Simulation summary

r²SCANh run on ordered Ge0.25Si0.75 (space group P-4m2, No. 115), +0.8% uniaxial strain along [100] finished: theoretical minimum direct energy gap = 1.180 eV
r²SCAN run on zinc metagermanate (ZnGeO3) (space group C2/m, No. 12) finished: theoretical minimum direct energy gap = 2.280 eV